r²SCAN gives the (0001) surface of Li6Cu7 (R-3m) (remark: on (0001), O next to Li, H to Cu and Li) a barrier to splitting adsorbed H2O in r2SCAN of 0.27 eV and a transition-state energy for splitting H2O in r2SCAN of -0.635 eV.

r²SCAN gives a (1 1 6) slab of TaCo<sub>2</sub>Al<sub>5</sub> (I4/mmm) (nonmagnetic calculation) a surface energy of 2.1 J/m².

r²SCAN predicts that Tm<sub>5</sub>Ni<sub>2</sub>In<sub>4</sub> (Pbam) (remark: 4f moments left out) has a net moment of 0.0 μB per atom.

r²SCAN+U gives monoclinic β-MoO<sub>3</sub> a shear modulus of 37 GPa and a Young's modulus of 84 GPa.